First-principles data

With r²SCAN, we obtain for Sc₂Co (I4/mmm) an interband imaginary permittivity ε″ at 0.5 eV of 19, an interband imaginary permittivity ε″ at 0.75 eV of 26, an interband imaginary permittivity ε″ at 1 eV of 22, an interband imaginary permittivity ε″ at 1.25 eV of 20, an interband imaginary permittivity ε″ at 1.5 eV of 23 and an interband imaginary permittivity ε″ at 2 eV of 19.